Simulation summary

With PBEsol, we obtain for a N-for-C substitution (N_C) in WMo2C3 in P-62m (on 1 of 18 sublattice sites) a D(E) averaged from about 0.4 eV below to about 0.4 eV above EF of 0.180 states/eV per atom. Calculations on ordered AlP0.5As0.5 in C2/m with PBEsol yield a D(E) averaged from about 0.4 eV below to about 0.4 eV above EF of 0.215 states/eV per atom. With SCAN, we obtain for a neutral vacant Ca site (Va_Ca) in CaGa3Al in I4mm (25 atoms/cell) a D(E) averaged from about 0.4 eV below to about 0.4 eV above EF of 0.273 states/eV per atom. With PBEsol, we obtain for a neutral vacant Mg site (Va_Mg) (site 1 of 3) in Mg6CuGaO8 in P4/mmm (32 atoms/cell) a D(E) averaged from about 0.4 eV below to about 0.4 eV above EF of 0.134 states/eV per atom. With r²SCAN, we obtain for a Mo-for-Sn substitution (Mo_Sn) in fluorite-type PtSn2 (on 1 of 16 sublattice sites) a D(E) averaged from about 0.4 eV below to about 0.4 eV above EF of 0.364 states/eV per atom, a spin polarization ratio near the Fermi energy of 10.35 %, a M_tot per cell of 1.729 Bohr magnetons and a maximum local spin moment of 1.674 Bohr magnetons. With PBEsol, we obtain for a neutral Pt vacancy in Pt2Al3 in P-3m1 (45-atom cell) a D(E) averaged from about 0.4 eV below to about 0.4 eV above EF of 0.212 states/eV per atom. With OFR2, we obtain for a neutral vacant Zr site (Va_Zr) (next to 1 B and 5 N) in Zr5BN4 in I4/m (30 atoms/cell) a D(E) averaged from about 0.4 eV below to about 0.4 eV above EF of 0.232 states/eV per atom. With SOGGA, we obtain for Bi substituting for Se in CoSe in R3m (1 in 15) a D(E) averaged from about 0.4 eV below to about 0.4 eV above EF of 0.880 states/eV per atom.